Calculated properties

Calculations on cubic LiFeF3 [P213] with MACE-MPA-0 (machine-learned potential) yield an atomic volume of 11.5 Å^3/atom.

With SevenNet-l3i5 (machine-learned potential), we obtain for orthorhombic TiSnS4 [Imma] an atomic volume of 22.6 Å^3/atom.

Calculations on HfTaMoC3 [P-3m1] (at 20 GPa) with DFT (r2SCAN) yield an atomic volume of 10.7 Å^3/atom.

Calculations on monoclinic YScTa2O8 [P2] with DFT (r2SCAN) yield an atomic volume of 12.2 Å^3/atom.

With PET-OMat-S (machine-learned potential), we obtain for orthorhombic ordered Hf0.25Zr0.75O2 [Amm2] an atomic volume of 11.5 Å^3/atom.

With PET-OMat-S+D3(BJ) (machine-learned potential), we obtain for trigonal In4TeSeS2 [P3m1] an atomic volume of 29.0 Å^3/atom.

With DFT (PBEsol), we obtain for cubic NaW2O6 [Fm-3m] an atomic volume of 12.6 Å^3/atom.

With SevenNet-l3i5 (machine-learned potential), we obtain for tetragonal Ba2TiSnO6 [P4/mmm] an atomic volume of 13.9 Å^3/atom.

With MACE-MPA-0 (machine-learned potential), we obtain for rhombohedral KScO2 [R-3m] (-0.8% equibiaxial strain in (0001)) an atomic volume of 14.0 Å^3/atom.

Calculations on rhombohedral Pb2NCl [R-3m] with DFT (PBE) yield an atomic volume of 23.1 Å^3/atom.

Calculations on hexagonal Ti3MoS8 [P-6m2] with PBE+D3(BJ) yield an atomic volume of 18.0 Å^3/atom.

Calculations on Cs2AgScCl6 [Fm-3m] with DFT (PBE) yield an atomic volume of 29.7 Å^3/atom.